C4Cl4S3 [P-1], at 3 GPa by CAM-B3LYP => calculated band-gap energy 5.77 eV
AgLaCa2S4 [P2/m] by PBEsol => average volume per atom 22.6 Å³/atom
CoNi3TaGe [P3m1] by MACE-MPA-0 (machine-learned potential) => bulk modulus K 215 GPa
Rh8Ru [I4/mmm], +1% (001) biaxial strain by GFN1-xTB (tight binding) => E_strained − E_unstrained 2.970 meV atom⁻¹, ⟨σ_∥⟩ (tension positive) 2.942 GPa